Computed values

Q: What does DFT (LDA) give for a (001) slab of aluminium arsenide (thickness ≈ 8 Å, Sb substituted for the outermost Al)?
A: The work function is 4.64 eV.

Task: estimate the revPBE result for a sheet of LuLaTe6 (under +2.4% of biaxial strain in its plane) (remark: doubtful).
Answer: work function 5.19 eV

Task: estimate the DFT-HSE06 result for an atomically thin sheet of GeSb2SeTe3 in R3m (2-layer stack) (remark: doubtful: the step to a band edge, which was taken from another method's bands, may not hold here).
Answer: work function 4.08 eV

Q: What does DFT-PBE give for the (0 0 1) face of ZrTa2C3 (zirconium tantalum carbide) in Immm (slab thickness = 19.3 Å)?
A: The work function is 4.26 eV.